First-principles data

harmonic transition-state theory on optB88-vdW//rev-vdW-DF2 predicts that the reaction Al(CH3)* + H* → Al* + CH4* on Al-terminated Al3Ti(110) (remark: the same calculation in rev-vdW-DF2 missed its lab check on barriers; a lower path, on which other bonds change too, may exist) has a log₁₀(k_1/s⁻¹), forward step, per site with θ = 1 for each adsorbed reactant, T = 200 °C of -7.1, a log₁₀(k_1/s⁻¹), forward step, per site with θ = 1 for each adsorbed reactant, T = 300 °C of -3.6, a log₁₀(k_1/s⁻¹), forward step, per site with θ = 1 for each adsorbed reactant, T = 400 °C of -1.2 and a base-10 logarithm of the per-site reverse rate constant in s⁻¹ at 300 °C and unit coverages of -4.3.
HSE06 on r2SCAN geometries (VASP) predicts that Cu_i at the (0001) double Shockley stacking fault (2SSF) of type (6,2) in SiC in P6₃mc (polytype 4H, Zhdanov numbers along the outward normal of the Si face, net charge +1) (remark: not checked against measurements; uncertain by about 0.01 eV from the potential step across the fault) has a ΔE_seg (most stable site in or adjacent to the polar fault vs. the side where the guest is lower in energy, < 0 if bound) of 0.006 eV.
r2SCAN+rVV10 predicts that a Ca(W) center in 2H-WS₂ has a QTAIM charge of the Ca atom with the defect in the 0 charge state of 1.31 e and a QTAIM charge of the Ca atom with the defect in the -1 charge state of 1.30 e.
rev-vdW-DF2 gives CC(O)CHCO* on Rh(211) an adsorbate net charge from Bader charge analysis of -0.97 e, a change in work function due to adsorption of one adsorbate per 1.07 nm² of 0.04 eV and an upper end of the adsorbate's harmonic vibrational spectrum of 3103 1/cm.